Computed values

## amorphous phase of InGaZnO4 (3 K/ps quench), O atom (neighbours Zn at 1.96 Å (which has 5 O), Zn at 2.01 Å (4 O), Zn at 2.09 Å (4 O), In at 2.13 Å (5 O)), defect-free, quenched sample 7, 1 eV broadening, energy scale calibrated to ZnO's measured peak
r2SCAN with half a core hole results
remark: such values missed their lab check; a learned potential made the glass
rising-edge energy at 0.25 Mb in the O K-edge absorption spectrum: 532.01 eV
O K-edge absorption centroid position in the 528–548 eV window: 538.59 eV
oxygen K-edge absorption peak energy (1st of 4 peaks): 534.7 eV
O K-edge absorption peak energy (2nd of 4 peaks): 537.4 eV
oxygen K-edge NEXAFS peak position (3rd peak out of 4): 540.2 eV
O K-edge XAS peak position (4th of 4 peaks): 545.6 eV